* the gas-phase ion-pair formation e⁻ + YCl2(OiPr) → YCl2⁻ + OiPr⁺ (rearranged) + e⁻: ωB97M-V//ωB97X-D3(BJ) (remark: not checked against measurements) thermochemical threshold E_th(0 K) 9.11 eV
* Gd-substituted polar orthorhombic ZrO₂ with Gd on 6.25% of cation sites and 1.56% of the O sites vacant to compensate it, σ = 0, single SQS configuration, Zr₃₀Gd₂O₆₃: HSE06 on r2SCAN+rVV10 geometries (remark: not checked against measurements; 4f levels left out) computed band-gap energy (counting any defect levels) 5.05 eV
* Si(100)-(2×1):H,NH₂ with one of each on every dimer and all NH₂ along the same edge of the row, Hf atom (bonded to 4 Cl, and to 2 N of the surface) of intact adsorbed HfCl4, surface coverage 0.85 nm⁻²: PBEsol ΔSCF on r2SCAN+rVV10 geometries (remark: not checked against measurements; less sure, as electrons probably drifted into a level that the hole pulls down; less sure for a transition metal in a compound) Hf 4f7/2 core-level shift with respect to Hf bound to 4 Cl atoms in gaseous HfCl₄ -3.11 eV
* hydroxylated anatase TiO2(001), with 4.7 terminal OH per nm², reaction O-H* + InMe3 → O-InMe2* + CH4 (first ligand exchange), 1.28 nm² cell: rev-vdW-DF2//r2SCAN+rVV10 (remark: not checked against measurements; other bonds change too) E_rxn (separated products vs. separated reactants) -1.88 eV, energy of reaction from isolated reactants to adsorbed products, before any product desorbs -1.90 eV, desorption energy of the gas-phase product 0.02 eV
* surface reaction Al(CH₃)₂* + TiF₄* ⟶ Al(CH₃)₂F* + TiF₃* on the Al-terminated Al₃Ti(110) slab: optB88-vdW//rev-vdW-DF2 (remark: the same calculation in rev-vdW-DF2 missed its lab check; the saddle has no imaginary mode on a rigid slab) transition-state energy relative to the separately adsorbed reactants 0.63 eV
* gaseous SiCl2, name: silicon dichloride: CCSD(T)//ωB97X-D3(BJ) (remark: not checked against measurements) VEA 0.89 eV, anion VDE 1.40 eV
* a-InGaZnO (In:Ga:Zn = 3:1:2), O atom (bonded to 3 In and 1 Ga; 3.26 Å from the defect) at an O vacancy holding one H (charge +1; as H on metal; the missing O was bonded to 2 In, 1 Ga and 1 Zn; nearest metals In at 2.0 Å, In at 2.2 Å, Ga at 2.3 Å, Zn at 2.9 Å and Ga at 3.3 Å): r2SCAN (remark: not checked against measurements; a learned potential made the glass; without the cell's charged background, about 0.2 eV higher per unit of positive charge; with the core hole its sign may differ) initial-state oxygen 1s core-electron binding energy minus its mean value in the film without defects 0.34 eV, initial-state ΔBE(O 1s) vs. the same atom without the defect -0.05 eV
* [SbF₂(OH)₂]⁻ in aqueous solution, seesaw geometry, singlet state: B3LYP-D4/C-PCM with no outer waters O-H bond distance (most positive H) 0.972 angstrom, ZPE 74.2 kJ mol⁻¹, coordination number of Sb 4
* amorphous In-Ga-Zn oxide (In:Ga:Zn = 4:2:3), O atom (bonded to 2 In and 1 Zn; 2.88 Å from the defect) at interstitial H (charge -1; as a hydroxyl; nearest metals Zn at 2.6 Å, In at 2.6 Å, In at 2.7 Å, Ga at 2.8 Å and Ga at 3.1 Å): LAK on r2SCAN geometries (remark: such values missed their lab check; a learned potential made the glass; it may ionize in a larger cell; metals trap two of the electrons, and in HSE06 such forms are almost never as stable as charge +1) ¹⁷O quadrupole coupling constant (C_Q) 4.97 MHz
* gas-phase reaction Si(CH3)3(NHSi(CH3)3) + Si(OH)(CH3)(OSiH3)2 → Si(CH3)(OSiH3)2(OSi(CH3)3) + Si(CH3)3(NH2), second reactant: a molecular model of a silanol beside a methyl; surface modeled: a low-k organosilicate: transition-state theory with Eckart tunneling on r2SCAN-D4//ωB97X-D3(BJ) (remark: not checked against measurements) log10 of the high-pressure-limit rate constant (cm³ molecule⁻¹ s⁻¹) at 100 °C -26.8, log10 of the high-pressure-limit rate constant (cm³ molecule⁻¹ s⁻¹) at 200 °C -25.1, log10 of the high-pressure-limit rate constant (cm³ molecule⁻¹ s⁻¹) at 300 °C -23.9, log10 of the high-pressure-limit rate constant (cm³ molecule⁻¹ s⁻¹) at 400 °C -23.1
* gas-phase reaction SnEt4 → SnHEt3 + C2H4: PBE0-D3(BJ) (remark: not checked against measurements) enthalpy of activation, ΔH‡, at T = 298 K for one step 304.6 kJ mol⁻¹, activation entropy ΔS‡ at T = 298 K and p = 1 bar for a single step -2 J/(mol K)
* TiN(111) with a mixed O/OH termination (O:OH = 2:1) filling all sites of the next N layer, Xe atom (no bond to the surface) of reacted XeF2 (split into Xe (with no bond to the surface) and 2 × F (on Ti)), surface coverage 1.08 nm⁻²: r2SCAN ΔSCF on r2SCAN+rVV10 geometries (remark: not checked against measurements; an idealized termination; other products may be lower) Xe 3d5/2 BE shift due to initial-state effects, relative to Xe with bonds to 2 F in XeF₂ vapor, with the adsorbate-free surface's WF added -3.66 eV
* α-quartz SiO₂ in No. 154, arsenic dopant on an oxygen site, spin magnetic moments of 1 and 0 μB in charge states +2 and +1, respectively, metastable in charge state +1: HSE06 (remark: it has rearranged away from the named sites; a lower state was found) total mass-weighted distortion ΔQ (+2/+1) 2.16 amu^½ Å, ΔR_max between charge states +2 and +1 0.14 angstrom
* W6 cluster adsorbed on clean TiC(100), lowest-energy geometry found, no chemical reaction with the support: r2SCAN+rVV10 (remark: this method missed its lab check) average adatom–adatom binding energy per atom of the cluster, isolated-adatom reference (positive = attractive) 1.29 eV, detachment energy of one atom to an isolated adatom 1.79 eV, energy per atom relative to the bulk metal 2.03 eV, E_b = (E_slab + n E_atom − E_cluster/slab)/n 6.32 eV, fragmentation energy, N → 4 + 2 atoms, both fragments adsorbed 2.66 eV
* reaction OH* → H* + O* on Mo/Si-terminated tetragonal MoSi2(110): harmonic transition-state theory on RPBE//rev-vdW-DF2 log10 of the forward rate constant in s⁻¹ at 200 °C 6.3, log10 of the forward rate constant in s⁻¹ at 300 °C 7.4, log10 of the forward rate constant in s⁻¹ at 400 °C 8.3, log10 of the reverse reaction rate per site in s⁻¹ at unit coverages and 300 °C 3.2
* a shorted capacitor of polar (Pca21) Hf0.5Zr0.5O2 (001) on Ti-ended TiN(111) and under W(110), 8 cation planes thick, ordered alloy, rock-salt TiN and bcc W strained to fit the film, abrupt single-domain model, polarization counted from cubic fluorite, at the top electrode: TASK on r2SCAN+rVV10 geometries (remark: the same calculation in r2SCAN+rVV10 missed its lab check; includes any change in the interface's bonding) change in electron Schottky barrier height on polarization reversal (P away from minus toward the electrode) -0.62 eV
* polar orthorhombic (Pca21) ZrO2 with Gd on 6.25% of the cation sites and compensating vacancies on 1.56% of the O sites, clamped to the polar phase's (111) plane at 0% biaxial strain, in its own lowest orientation, one quasi-random Zr30Gd2O63 cell: HSE06 on r2SCAN+rVV10 geometries (remark: not checked against measurements; 4f levels left out) highest occupied electronic level measured from that of the polar Pca2_1 film, with energies lined up at the anions 0.00 eV, CBM position referenced to the CBM of the polar Pca21 film, using anion alignment 0.00 eV
* gas-phase dissociative ionization e⁻ + HfCpH2 → HfH2 + Cp⁺ + 2 e⁻: B2GP-PLYP-D3(BJ)//ωB97X-D3(BJ) (remark: not checked against measurements) thermochemical threshold E_th(0 K) 13.16 eV
* 0.25 ML O(hcp)-(2×2)/Ru(0001) + 23.8 F(ads) per nm², reaction 1/2 F2(g) → F(surface), 1.01 nm² surface cell: r2SCAN+rVV10 (remark: this method missed its lab check; a rebuilt layer, which a real surface needn't reach) average reaction energy from zero to this coverage -2.59 eV, mean energy change of the reaction on going from 15.9 nm⁻² to this coverage -2.55 eV
* perovskite compound LaAlO₃, epitaxial (110) film at +2% misfit strain, C2/c symmetry, a_pc ≤ b_pc, single-domain state at 0 K, strain held fixed: LDA (remark: not checked against measurements) average total (electronic + ionic) dielectric constant 27.8, static dielectric constant perpendicular to the film 25.5, a-axis static dielectric constant 26.5, total (electronic + ionic) dielectric constant along b 26.6, static k value in the c direction 30.2
* bilayer SnSe₂ (antiparallel, AbC AcB stacking), biaxially strained by -2%, stacking written from the bottom layer up, anion sites capitalized: optB86b-vdW (remark: not checked against measurements) absolute VBM position (referenced to the vacuum above) -5.835 eV, CBM vs. vacuum (top surface) -5.385 eV
* δ-Al₃Pd₂: RPBE (remark: not checked against measurements) (ρ₀λ)_a, constant mean free path 12.8 ×10⁻¹⁶ Ω m², ρ₀λ product along c (constant mean free path approximation) 18.7 ×10⁻¹⁶ Ω m², orientation-averaged ρ₀λ figure of merit in the constant-mean-free-path approximation 14.3 ×10⁻¹⁶ Ω m²
* gas-phase dissociation La(vinyl)Cl2⁺ (rearranged) → LaCl2 + C2H3⁺: ωB97M-V//ωB97X-D3(BJ) (remark: not checked against measurements) 0 K dissociation energy 3.70 eV
* aqueous cleavage of the Si-Si bond of SiH3-SiH3 (a cluster model of silicon) by HF with acetic acid, direct mechanism with no adduct intermediate, 3 additional explicit waters, preformed etchant complex at 1 mol/L: PBE0-D3(BJ)/SMD//B3LYP-D4 (remark: this method missed its lab check) ΔG‡ at 25 °C (maximum rise in G from the reactants or any prior minimum) 110.6 kJ mol⁻¹, log10 of the reaction rate per bond in 1/s from the Eyring equation at 25 °C with the preassociated etchant complex at 1 M -6.6
* N on O's site in amorphous In-Ga-Zn oxide (In:Ga:Zn = 5:1:6), at an O site originally bonded to Ga at 1.84 Å, In at 2.06 Å, In at 2.16 Å: HISS (remark: a learned potential made the glass; not checked against measurements, and a related check on crystals missed; a single hole may be bound too weakly; one site in one model) effective correlation energy U_eff 0.71 eV
* B–NH₃ bond cleavage in gas-phase B(NH₃): PBE0-D3(BJ)//ωB97X-D3(BJ) (remark: not checked against measurements; the neutral has a lower form) 0 K bond dissociation energy 0.74 eV
* a-InGaZnO (In:Ga:Zn = 2:3:1), O atom (bonded to 3 Ga; 3.65 Å from the defect) at interstitial H (charge +1; as a hydroxyl; nearest metals Ga at 2.6 Å, Zn at 2.6 Å, Ga at 2.6 Å, Ga at 2.9 Å and Ga at 3.3 Å): r2SCAN (remark: such values missed their lab check; a learned potential made the glass) ¹⁷O quadrupole coupling constant (C_Q) 5.90 MHz, asymmetry parameter of the nuclear quadrupole interaction 0.19
* unsupported 4-cation-layer (001) slab cleaved from ferroelectric o-HfO₂ (Pca21), polar axis [001], coverage of 2 H₂O per 26 Å² on each face, with 1 H⁺ per 26 Å² shifted from the positive face to the negative face: r2SCAN+rVV10 (remark: not checked against measurements) γ_surf (mean of both faces, relative to the crystal and free H2O at 0 K) -0.18 J m⁻², energy above the monoclinic bulk (space group P21/c), with H₂O referenced to the free molecule at 0 K -30.1 meV per cation, energy of the parent bulk crystal relative to the bulk monoclinic (P21/c) phase 44.8 meV per cation
* gas-phase dissociative electron attachment e⁻ + BH2(SMe) → BH(SMe) + H⁻: B2GP-PLYP-D3(BJ)//ωB97X-D3(BJ) (remark: not checked against measurements) thermochemical threshold E_th(0 K) 3.82 eV
* the aqueous equilibrium [TaO(OH)3(H2O)2] + C4H6O5 ⇌ [Ta(C4H4O5)(OH)3(H2O)] + 2 H2O, ligand, in any protonation state: L-malate: ωB97M-V/SMD//B3LYP-D4 with 12 explicit outer waters (remark: not checked against measurements, and ωB97M-V/SMD's mean absolute error on binding constants is 1.8 log units) log K_eq at 25 °C 5.3, ΔG° of reaction at 25 °C -30.0 kJ mol⁻¹
* hydrogen-terminated 4H-SiC(000-1) surface, reaction SiH2(g) + H* → SiH3* (insertion in a surface bond) at a surface C atom, 0.98 nm² surface cell: transition-state theory on ωB97M-V//r2SCAN+rVV10 with a CCSD(T) cluster correction (remark: not checked against measurements; a structure isn't fully relaxed) log10 of the rate in s⁻¹ per unoccupied site for gas-phase reactant at 1 Torr crossing the barrier at 1100 °C 1.7, log10 of the rate in s⁻¹ per unoccupied site for gas-phase reactant at 1 Torr crossing the barrier at 1350 °C 2.0, log10 of the rate in s⁻¹ per unoccupied site for gas-phase reactant at 1 Torr crossing the barrier at 1600 °C 2.2
* interstitial H in a stack of amorphous HfO2 between Ru(0001) electrodes, 1.1 Å from the electrode's outer plane at interface 1, 10.5×10¹³ per cm²: PBEsol (remark: one site in one model; only its sign was checked against measurements) ΔSBH for electrons (positive = increase in effective work function) 0.01 eV